{"formula": "rhombohedral Zn₁₅Cu₂Ba₂", "sg": "R3̄m", "xc": "r2SCAN", "L* (CIELAB colour)": 87, "a* value": -1, "CIELAB b*": 0.00, "C* (CIELAB color)": 1}
{"formula": "hexagonal Ti₆Si₂B", "sg": "P6̄2m", "xc": "r2SCAN", "L* (CIELAB colour)": 74, "a* value": 12, "CIELAB b*": 4, "C* (CIELAB color)": 13}
{"formula": "Y2MgPt2", "sg": "P4/mbm", "xc": "r2SCAN", "L* (CIELAB colour)": 77, "a* value": 6, "CIELAB b*": 7, "C* (CIELAB color)": 9}
{"formula": "orthorhombic GaPt₂Sc", "sg": "Cmcm", "xc": "r2SCAN", "L* (CIELAB colour)": 76, "a* value": 0.00, "CIELAB b*": 5, "C* (CIELAB color)": 5}
{"formula": "orthorhombic Zn₉Rh₂Ca₃", "sg": "Immm", "xc": "r2SCAN", "L* (CIELAB colour)": 85, "a* value": -2, "CIELAB b*": 9, "C* (CIELAB color)": 9}
{"formula": "tetragonal Zn₄ScSr₃", "sg": "P4/mmm", "xc": "r2SCAN", "L* (CIELAB colour)": 77, "a* value": 1, "CIELAB b*": -1, "C* (CIELAB color)": 2}
{"formula": "tetragonal GaIr₂Mg", "sg": "P4/mmm", "xc": "r2SCAN", "L* (CIELAB colour)": 72, "a* value": -2, "CIELAB b*": -2, "C* (CIELAB color)": 3}
{"formula": "tetragonal YbCa₂SrSb₂O", "sg": "I4mm", "xc": "r2SCAN+rVV10", "L* (CIELAB colour)": 61, "a* value": 0.00, "CIELAB b*": -5, "C* (CIELAB color)": 5}
{"formula": "tetragonal ZnCo₂MnC", "sg": "P4/mmm", "xc": "r2SCAN", "L* (CIELAB colour)": 75, "a* value": 0.00, "CIELAB b*": 0.00, "C* (CIELAB color)": 1}
{"formula": "tetragonal Sn₆Cu₄Zr₃", "sg": "I4/mmm", "xc": "r2SCAN", "L* (CIELAB colour)": 79, "a* value": 2, "CIELAB b*": 2, "C* (CIELAB color)": 2}
{"formula": "monoclinic NbY₂C₂", "sg": "C2/c", "xc": "r2SCAN", "L* (CIELAB colour)": 64, "a* value": 3, "CIELAB b*": -3, "C* (CIELAB color)": 4}
{"formula": "tetragonal CuIr₈", "sg": "I4/mmm", "xc": "r2SCAN", "L* (CIELAB colour)": 89, "a* value": 0.00, "CIELAB b*": 1, "C* (CIELAB color)": 1}
{"formula": "YRh3Sn2", "sg": "P6/mmm", "xc": "r2SCAN", "L* (CIELAB colour)": 75, "a* value": 12, "CIELAB b*": -1, "C* (CIELAB color)": 12}
{"formula": "cubic AlPd₂Mg₃", "sg": "Fd3̄m", "xc": "r2SCAN", "L* (CIELAB colour)": 85, "a* value": 0.00, "CIELAB b*": 2, "C* (CIELAB color)": 2}
{"formula": "tetragonal Ni₂LaP₄", "sg": "I4/mmm", "xc": "r2SCAN", "L* (CIELAB colour)": 73, "a* value": 1, "CIELAB b*": 2, "C* (CIELAB color)": 2}
{"formula": "Ga2Al5", "sg": "R-3m", "xc": "r2SCAN", "L* (CIELAB colour)": 99, "a* value": 0.00, "CIELAB b*": 0.00, "C* (CIELAB color)": 0.00}
{"formula": "tetragonal Sn₂MgSr", "sg": "P4/mmm", "xc": "r2SCAN", "L* (CIELAB colour)": 86, "a* value": 1, "CIELAB b*": 3, "C* (CIELAB color)": 4}
{"formula": "hexagonal Os₂Pu", "sg": "P6₃/mmc", "xc": "r2SCAN", "L* (CIELAB colour)": 83, "a* value": 0.00, "CIELAB b*": 2, "C* (CIELAB color)": 2}
{"formula": "monoclinic CuAgS₄", "sg": "P2/c", "xc": "r2SCAN", "L* (CIELAB colour)": 54, "a* value": 22, "CIELAB b*": 2, "C* (CIELAB color)": 22}
{"formula": "tetragonal Ni₄MgP₃", "sg": "P4/mmm", "xc": "r2SCAN", "L* (CIELAB colour)": 67, "a* value": 9, "CIELAB b*": -6, "C* (CIELAB color)": 11}
{"formula": "orthorhombic Mo₁₄WZr", "sg": "Cmmm", "xc": "r2SCAN", "L* (CIELAB colour)": 82, "a* value": 0.00, "CIELAB b*": 0.00, "C* (CIELAB color)": 0.00}
{"formula": "Ca3Zn4Si4", "sg": "Immm", "xc": "r2SCAN", "L* (CIELAB colour)": 72, "a* value": -1, "CIELAB b*": -6, "C* (CIELAB color)": 6}
{"formula": "orthorhombic Al₉Ag₂Y₃", "sg": "Immm", "xc": "r2SCAN", "L* (CIELAB colour)": 82, "a* value": 1, "CIELAB b*": 0.00, "C* (CIELAB color)": 1}
{"formula": "monoclinic Zn₂Eu₂P₃", "sg": "C2/m", "xc": "r2SCAN", "L* (CIELAB colour)": 66, "a* value": -1, "CIELAB b*": -4, "C* (CIELAB color)": 4}
{"formula": "cubic FeMnNbHf", "sg": "F4̄3m", "xc": "r2SCAN", "L* (CIELAB colour)": 80, "a* value": 1, "CIELAB b*": -3, "C* (CIELAB color)": 3}
{"formula": "cubic SnCu₄Sb", "sg": "F4̄3m", "xc": "r2SCAN", "L* (CIELAB colour)": 88, "a* value": -1, "CIELAB b*": 3, "C* (CIELAB color)": 3}
{"formula": "trigonal ordered Ta₁.₅Nb₀.₅GaB", "sg": "P3m1", "xc": "r2SCAN", "L* (CIELAB colour)": 74, "a* value": 1, "CIELAB b*": 2, "C* (CIELAB color)": 3}
{"formula": "Hf5RuZn4", "sg": "P4/mmm", "xc": "r2SCAN", "L* (CIELAB colour)": 80, "a* value": 0.00, "CIELAB b*": 3, "C* (CIELAB color)": 3}
{"formula": "hexagonal Ni₁₂La₂Si₇", "sg": "P6̄", "xc": "r2SCAN", "L* (CIELAB colour)": 77, "a* value": -4, "CIELAB b*": 6, "C* (CIELAB color)": 7}
{"formula": "Ti2CrAg", "sg": "P4/mmm", "xc": "r2SCAN", "L* (CIELAB colour)": 79, "a* value": 1, "CIELAB b*": 2, "C* (CIELAB color)": 3}
{"formula": "tetragonal GaInAu₂Y", "sg": "P4/nmm", "xc": "r2SCAN", "L* (CIELAB colour)": 75, "a* value": 3, "CIELAB b*": 2, "C* (CIELAB color)": 4}
{"formula": "hexagonal ZnPt₄La", "sg": "P6̄m2", "xc": "r2SCAN", "L* (CIELAB colour)": 79, "a* value": -2, "CIELAB b*": 6, "C* (CIELAB color)": 6}